{"formula": "SiO2(101) (α-cristobalite, 4.9 single silanols/nm²)", "case": "reaction O-H* + SnMe(NMe2)3 → O-Sn(NMe2)3* + CH4 (first ligand exchange), simulation cell of area 1.63 nm²", "xc": "r2SCAN+rVV10", "remark": "not checked against measurements", "energy change on reactant adsorption (adsorbed minus separated) [eV]": -1.35, "final-state energy with the by-product desorbed, referenced to the isolated reactants [eV]": -1.70, "reaction energy ΔEr before product desorption, referenced to the separated reactants [eV]": -1.85, "gaseous product desorption energy [eV]": 0.15}
{"formula": "β-Si3N4(0001) with NH2 at 6.0 × 10¹⁴ cm⁻² and NH at 6.0 × 10¹⁴ cm⁻²", "case": "reaction N-Ti(NH2)2(NMe2)* + NH3 → N-Ti(NH2)3* + HNMe2 (co-reactant's ligand exchange; following N-H* + Ti(NMe2)4 → N-Ti(NMe2)3* + HNMe2 and then N-Ti(NMe2)3* + NH3 → N-Ti(NH2)(NMe2)2* + HNMe2 and then N-Ti(NH2)(NMe2)2* + NH3 → N-Ti(NH2)2(NMe2)* + HNMe2; the grafted Ti is bonded to one NH of the surface), simulation cell of area 1.50 nm²", "xc": "HSE06-D3(BJ)//r2SCAN+rVV10 with a CCSD(T) cluster correction", "remark": "not checked against measurements", "energy change on reactant adsorption (adsorbed minus separated) [eV]": -0.54, "final-state energy with the by-product desorbed, referenced to the isolated reactants [eV]": 0.32, "reaction energy ΔEr before product desorption, referenced to the separated reactants [eV]": 0.08, "gaseous product desorption energy [eV]": 0.24}
{"formula": "clean Si(100)-p(2×2) with buckled dimers", "case": "reaction HfCp(NMe2)3 → Hf(C5H5)(NMe2)2* + NMe2* (dissociative adsorption), surface supercell of 1.18 nm²", "xc": "r2SCAN+rVV10", "remark": "not checked against measurements", "energy of adsorption before reaction, with negative values for bound states [eV]": -2.12}
{"formula": "uncovered GaAs (110) crystal face", "case": "etch step *GaCl + Cl2(g) → *GaCl-Cl + Cl (on 1 As), where Cl is shared with Ga (Cl2 splitting its Cl-Cl bond; once the site has reacted with 1 Cl2), in-plane cell area of 1.35 nm²", "xc": "RPBE//r2SCAN+rVV10", "remark": "not checked against measurements", "energy change on adsorption of the intact reactant (negative if bound) [eV]": -0.03, "relative energy of the product (separated reactants = 0) [eV]": -1.44}
{"formula": "Cl-terminated Ge(110)", "case": "reaction SiH4(g) + Cl* → SiH3* + HCl(g) (exchange with a surface group; the two bonds swap partners) at a surface Ge atom, surface supercell of 1.36 nm²", "xc": "r2SCAN+rVV10", "remark": "not checked against measurements; includes the strain of a crowded layer", "energy of adsorption before reaction, with negative values for bound states [eV]": -0.20, "energy change on going from the separated reactants to the separated products [eV]": 0.07}
{"formula": "3C-SiC(001)-2×1:H", "case": "reaction Al(CH3)3(g) + H* → Al(CH3)2* + CH4(g) (exchange with a surface group; the two bonds swap partners) at a surface Si atom, surface supercell of 1.52 nm²", "xc": "r2SCAN+rVV10", "remark": "not checked against measurements", "energy of adsorption before reaction, with negative values for bound states [eV]": -0.49, "energy change on going from the separated reactants to the separated products [eV]": -0.57, "energy of the adsorbed products relative to the separated reactants, before desorption [eV]": -0.73, "product desorption energy [eV]": 0.16}
{"formula": "hydroxylated monoclinic-phase HfO2(-111) at 2.3 terminal OH, 2.3 bridging OH and 2.3 H2O per nm²", "case": "reaction O-H* + HfCl4 → O-HfCl3* + HCl (first ligand exchange), simulation cell of area 1.31 nm²", "xc": "r2SCAN+rVV10", "remark": "not checked against measurements; includes a rearrangement of the surface; other bonds change too", "energy change on reactant adsorption (adsorbed minus separated) [eV]": -2.89}